First-principles data

r2SCAN gives Au on the Pd site (AuPd) in tetragonal NbRh2Pd (No. 123) (substitution level 1/8) a ΔE_sub of 0.4 eV.

MACE-MPA-0 (machine-learned potential) predicts that Zn on the In site (ZnIn) in monoclinic PtInF6 (No. 12) (substitution level 1/4) (remark: doubtful: it includes the strain energy of another functional's geometry) has a ΔE_sub of 0.8 eV.

r2SCAN gives Sr on the Ba site (SrBa) in monoclinic Ba2BiTaO6 (substitution level 1/8) a ΔE_sub of 0.1 eV.

r²SCAN+rVV10 gives Pt substituting for Zn in wurtzite ZnO (P63mc) (1 in 18) a ΔE_sub of 5.4 eV.

LDA gives N substituting for P in TaP (I41md) (1 in 18) (remark: doubtful: it includes the strain energy of another functional's geometry) a ΔE_sub of 0.3 eV.

LDA gives I on the Se site (ISe) (site 2 of 3) in triclinic Pb7S4Se3 (No. 1) (substitution level 1/6) (remark: doubtful: it includes the strain energy of another functional's geometry) a ΔE_sub of 0.6 eV.

PBEsol gives Rh on a lattice site (RhAu) in cubic Au (No. 225) (substitution level 1/27) (remark: doubtful) a ΔE_sub of 0.3 eV.

HSE06 gives Hg on the Zn site (HgZn) in tetragonal Rh3Zn (No. 139) (substitution level 1/8) (remark: doubtful: it includes the strain energy of another functional's geometry) a ΔE_sub of 1.5 eV.

BEEF-vdW gives Nb on the Fe site (NbFe) in tetragonal FeGa3 (No. 136) (substitution level 1/8) (remark: doubtful: it includes the strain energy of another functional's geometry) a ΔE_sub of 1.5 eV.

r²SCAN+rVV10 predicts that a Re atom occupying a Sn lattice site in 4H-SnS2 (sublattice concentration 1/8) has a ΔE_sub of 1.1 eV.

HSE06 gives Se on the P site (SeP) (site 5 of 7) in rhombohedral Ga2Al5P7 (No. 160) (substitution level 1/21) (remark: doubtful: it includes the strain energy of another functional's geometry) a ΔE_sub of 0.8 eV.

r2SCAN gives I substituting for Te (5-fold site) in Ge2SbTe4 (P-1) (1 in 20) (remark: doubtful: it includes the strain energy of another functional's geometry) a ΔE_sub of -0.6 eV.

r2SCAN gives Ir substituting for Rh in Fe4RhNi3 (Pmma) (1 in 4) a ΔE_sub of 0.0 eV.

HSE06 gives Mn on the Ti site (MnTi) (site 6 of 6) in trigonal Ti2CN (No. 156) (substitution level 1/24) a ΔE_sub of 2.9 eV.

r2SCAN gives Sb substituting for Si (site 1 of 2) in Ba2NiSi3 (P-62m) (1 in 18) a ΔE_sub of -0.2 eV.

SevenNet-0 (machine-learned potential) predicts that In substituting for Sn (next to 2 Ge and 2 Sn) in SnGe3 (P-1) (1 in 8) has a ΔE_sub of 0.1 eV.

r²SCAN+D4 predicts that As substituting for S in AgAuS (P21/m) (1 in 12) has a ΔE_sub of 1.2 eV.

optB88-vdW gives In on the Ga site (InGa) (4-fold site) in monoclinic Ga4AlN3P2 (No. 5) (substitution level 1/12) (remark: doubtful: it includes the strain energy of another functional's geometry) a ΔE_sub of 1.1 eV.

r2SCAN gives I on the Cl site (I_{Cl}) in orthorhombic BaVO3Cl (No. 62) (substitution level 1/8) a ΔE_sub of 1.8 eV.

PBEsol+SOC gives Cd substituting for In (site 1 of 3) in Au4In7Bi (P-43m) (1 in 14) a ΔE_sub of 0.0 eV.

optB88-vdW gives Zn on the Al site (ZnAl) in tetragonal La2Ni4AlP3 (No. 115) (substitution level 1/4) (remark: doubtful: it includes the strain energy of another functional's geometry) a ΔE_sub of 0.5 eV.

r²SCAN+rVV10 gives Sb on the Te site (SbTe) (site 1 of 3) in orthorhombic WMoSeTe3 (No. 25) (substitution level 1/12) a ΔE_sub of 1.3 eV.

rMS-RPBEl predicts that In on the Ga site (InGa) (next to 2 As and 2 P) in monoclinic Ga5P2As2Sb (No. 5) (substitution level 1/15) (remark: doubtful: it includes the strain energy of another functional's geometry) has a ΔE_sub of 0.3 eV.

TM predicts that Hg on the Ga site (HgGa) (next to 2 Ca, 8 Ga and 2 Ir) in orthorhombic CaIrGa4 (No. 51) (substitution level 1/16) (remark: doubtful: it includes the strain energy of another functional's geometry) has a ΔE_sub of 0.7 eV.